{"formula": "YNiSi2", "sg": "R-3m, No. 166", "xc": "DFT (r2SCAN)", "Im ε_inter at ħω = 3 eV": 15, "Im ε_inter at ħω = 5 eV": 10}
{"formula": "ScHfGe", "sg": "P4/nmm", "xc": "DFT (r2SCAN)", "Im ε_inter at ħω = 0.5 eV": 38, "Im ε_inter at ħω = 0.75 eV": 31, "Im ε_inter at ħω = 1 eV": 22, "Im ε_inter at ħω = 1.25 eV": 19, "Im ε_inter at ħω = 1.5 eV": 20, "Im ε_inter at ħω = 2 eV": 21}
{"formula": "CaYCuZn", "sg": "F-43m, No. 216", "xc": "DFT (r2SCAN)", "Im ε_inter at ħω = 3 eV": 9.1, "Im ε_inter at ħω = 5 eV": 7.3}
{"formula": "Li2NiP2", "sg": "P4/mbm, No. 127", "xc": "DFT (r2SCAN)", "Im ε_inter at ħω = 3 eV": 14, "Im ε_inter at ħω = 5 eV": 7.2}
{"formula": "Hf5TaSi4", "sg": "P4/m, No. 83", "xc": "DFT (r2SCAN)", "Im ε_inter at ħω = 3 eV": 14, "Im ε_inter at ħω = 5 eV": 12}
{"formula": "Cu5Al", "sg": "Amm2, No. 38", "xc": "DFT (r2SCAN)", "Im ε_inter at ħω = 0.5 eV": 88, "Im ε_inter at ħω = 0.75 eV": 75, "Im ε_inter at ħω = 1 eV": 45, "Im ε_inter at ħω = 1.25 eV": 26, "Im ε_inter at ħω = 1.5 eV": 20, "Im ε_inter at ħω = 2 eV": 11}
{"formula": "ZrTi2Co", "sg": "Pnma, No. 62", "xc": "DFT (r2SCAN)", "Im ε_inter at ħω = 0.5 eV": 77, "Im ε_inter at ħω = 0.75 eV": 53, "Im ε_inter at ħω = 1 eV": 41, "Im ε_inter at ħω = 1.25 eV": 33, "Im ε_inter at ħω = 1.5 eV": 30, "Im ε_inter at ħω = 2 eV": 29}
{"formula": "Pt7In", "sg": "Fm-3m", "xc": "DFT (r2SCAN)", "Im ε_inter at ħω = 3 eV": 10, "Im ε_inter at ħω = 5 eV": 5.3}
{"formula": "Nb3ZnC", "sg": "Cmcm", "xc": "DFT (r2SCAN)", "Im ε_inter at ħω = 0.5 eV": 39, "Im ε_inter at ħω = 0.75 eV": 36, "Im ε_inter at ħω = 1 eV": 34, "Im ε_inter at ħω = 1.25 eV": 27, "Im ε_inter at ħω = 1.5 eV": 26, "Im ε_inter at ħω = 2 eV": 22}
{"formula": "Zr5C3N2", "sg": "R-3m, No. 166", "xc": "DFT (r2SCAN)", "Im ε_inter at ħω = 0.5 eV": 2.9, "Im ε_inter at ħω = 0.75 eV": 18, "Im ε_inter at ħω = 1 eV": 10, "Im ε_inter at ħω = 1.25 eV": 5.1, "Im ε_inter at ħω = 1.5 eV": 5.1, "Im ε_inter at ħω = 2 eV": 4.0}
{"formula": "Pd5Se", "sg": "C2/m, No. 12", "xc": "DFT (r2SCAN)", "Im ε_inter at ħω = 3 eV": 12, "Im ε_inter at ħω = 5 eV": 5.6}
{"formula": "Sc2Pt7Al12", "sg": "P-6, No. 174", "xc": "DFT (r2SCAN)", "Im ε_inter at ħω = 0.5 eV": 92, "Im ε_inter at ħω = 0.75 eV": 74, "Im ε_inter at ħω = 1 eV": 55, "Im ε_inter at ħω = 1.25 eV": 33, "Im ε_inter at ħω = 1.5 eV": 28, "Im ε_inter at ħω = 2 eV": 17}
{"formula": "TiZn15", "sg": "P-6m2, No. 187", "xc": "DFT (r2SCAN)", "Im ε_inter at ħω = 3 eV": 20, "Im ε_inter at ħω = 5 eV": 3.5}
{"formula": "SnGe7", "sg": "P-43m", "xc": "DFT (r2SCAN)", "Im ε_inter at ħω = 0.5 eV": 3.3, "Im ε_inter at ħω = 0.75 eV": 3.4, "Im ε_inter at ħω = 1 eV": 3.7, "Im ε_inter at ħω = 1.25 eV": 5.4, "Im ε_inter at ħω = 1.5 eV": 13, "Im ε_inter at ħω = 2 eV": 15}
{"formula": "CeRhC2", "sg": "P4_3, No. 78", "xc": "DFT (r2SCAN)", "Im ε_inter at ħω = 3 eV": 13, "Im ε_inter at ħω = 5 eV": 6.3}
{"formula": "Mg2In", "sg": "P-62m, No. 189", "xc": "DFT (r2SCAN)", "Im ε_inter at ħω = 3 eV": 7.9, "Im ε_inter at ħω = 5 eV": 1.3}
{"formula": "SrZnIn2", "sg": "Cmcm, No. 63", "xc": "DFT (r2SCAN)", "Im ε_inter at ħω = 0.5 eV": 37, "Im ε_inter at ħω = 0.75 eV": 30, "Im ε_inter at ħω = 1 eV": 25, "Im ε_inter at ħω = 1.25 eV": 26, "Im ε_inter at ħω = 1.5 eV": 29, "Im ε_inter at ħω = 2 eV": 30}
{"formula": "ordered Mg1.5Zn0.5Ag", "sg": "P4/mmm, No. 123", "xc": "DFT (r2SCAN)", "Im ε_inter at ħω = 3 eV": 3.8, "Im ε_inter at ħω = 5 eV": 1.8}
{"formula": "SrCa3Ag4", "sg": "Pmm2", "xc": "DFT (r2SCAN)", "Im ε_inter at ħω = 0.5 eV": 46, "Im ε_inter at ħω = 0.75 eV": 43, "Im ε_inter at ħω = 1 eV": 24, "Im ε_inter at ħω = 1.25 eV": 16, "Im ε_inter at ħω = 1.5 eV": 12, "Im ε_inter at ħω = 2 eV": 8.7}
{"formula": "Sc2MnFe3", "sg": "P6_3/mmc, No. 194", "xc": "DFT (r2SCAN)", "Im ε_inter at ħω = 3 eV": 15, "Im ε_inter at ħω = 5 eV": 7.7}
{"formula": "ordered V2W2.5Mo0.5", "sg": "C2/m, No. 12", "xc": "DFT (r2SCAN)", "Im ε_inter at ħω = 0.5 eV": 65, "Im ε_inter at ħω = 0.75 eV": 41, "Im ε_inter at ħω = 1 eV": 33, "Im ε_inter at ħω = 1.25 eV": 33, "Im ε_inter at ħω = 1.5 eV": 31, "Im ε_inter at ħω = 2 eV": 25}
{"formula": "V4BC2", "sg": "Cmcm", "xc": "DFT (r2SCAN)", "Im ε_inter at ħω = 0.5 eV": 76, "Im ε_inter at ħω = 0.75 eV": 63, "Im ε_inter at ħω = 1 eV": 43, "Im ε_inter at ħω = 1.25 eV": 39, "Im ε_inter at ħω = 1.5 eV": 32, "Im ε_inter at ħω = 2 eV": 21}
{"formula": "Ag2Au3F6", "sg": "R-3c, No. 167", "xc": "DFT (r2SCAN)", "Im ε_inter at ħω = 3 eV": 2.2, "Im ε_inter at ħω = 5 eV": 3.4}
{"formula": "HfZr2CoCu2Al3", "sg": "Amm2", "xc": "DFT (r2SCAN)", "Im ε_inter at ħω = 3 eV": 14, "Im ε_inter at ħω = 5 eV": 8.1}